DFT results

revPBE run on Heusler Ru2VSi finished: spin magnetic moment μS on the vanadium atom = 0.85 μB
PBE+U run on V4O7 (space group P-1) finished: spin magnetic moment μS on the vanadium atom = 1.46 μB
r2SCAN+D4 run on orthorhombic KV4O10 (space group Cmcm, orthorhombic) finished: spin magnetic moment μS on the vanadium atom = 0.24 μB
r²SCAN run on C15 HfV2 finished: spin magnetic moment μS on the vanadium atom = 1.08 μB
r²SCAN run on corundum-type V2O3 (space group R-3c) finished: spin magnetic moment μS on the vanadium atom = 1.37 μB [experiment: ordered moment 1.2 μB (for V)]
BLYP run on orthorhombic VAu2 (space group Cmcm, orthorhombic) finished: spin magnetic moment μS on the vanadium atom = 2.14 μB
r2SCAN0 run on V5Si3 (space group I4/mcm) finished: spin magnetic moment μS on the vanadium atom = 0.00 μB
r2SCAN+D4 run on hexagonal vanadium disilicide finished: spin magnetic moment μS on the vanadium atom = 0.17 μB
PBE run on NaV2O4 (space group C2/c) finished: spin magnetic moment μS on the vanadium atom = 1.00 μB
B3LYP run on natalyite (NaVSi2O6) finished: spin magnetic moment μS on the vanadium atom = 1.52 μB
PBEsol with its own U and V run on orthorhombic VOCl (vanadium oxymonochloride) (space group Pmmn, orthorhombic), on the r2SCAN+U+rVV10 structure finished: spin magnetic moment μS on the vanadium atom = 1.53 μB [experiment: ordered moment 1.48 μB (orthorhombic, for V, 4 K)]
BEEF-vdW run on A15 V3Ga (space group Pm-3n) finished: spin magnetic moment μS on the vanadium atom = 0.22 μB
revPBE run on lacunar spinel AlV4S8 (space group F-43m, cubic) finished: spin magnetic moment μS on the vanadium atom = 1.08 μB
vdW-DF3-opt2 run on D022 VNi3 (space group I4/mmm) finished: spin magnetic moment μS on the vanadium atom = 0.00 μB, spin magnetic moment μS on the nickel atom = 0.00 μB
PBE+U run on rock-salt VO (space group Fm-3m) finished: spin magnetic moment μS on the vanadium atom = 2.19 μB
revPBE+D3 run on hexagonal BaV6O11 (space group P6_3/mmc, hexagonal) finished: spin magnetic moment μS on the vanadium atom = 1.30 μB